crystal; space group; system; theory; remark; result
F-terminated Si(111) with one F per top-layer Si atom; -; etch step (*Si)3Si• + HCl(g) → (*Si)3SiCl + H(g) (the dangling bond taking Cl from HCl), simulation cell with a 1.15 nm² cross-section parallel to the surface; rev-vdW-DF2//r2SCAN+rVV10; "r2SCAN+rVV10 missed its lab check on barriers; semilocal DFT tends to lower or remove radicals' barriers"; "Ea from the adsorbed state 0.82 eV; transition state energy with respect to the separated reactants 0.57 eV; reverse activation energy from the adsorbed products 0.11 eV"
bixbyite In2O3; Ia-3; H on O's site, charge +1, no free-carrier scattering, 1e20 defects/cm³, 300 K, relaxation-time approximation; PBEsol (partly with r2SCAN force constants) + T-matrix and Boltzmann transport; "the same calculation in r2SCAN missed its lab check on dopants that give free carriers; the defect's scattering is probably a little low; rough, as an atom is too loosely held to be harmonic"; "frequency below which phonons contribute 50% of κL 1.2 THz; phonon mean free path at 50% cumulative thermal conductivity 140 nm"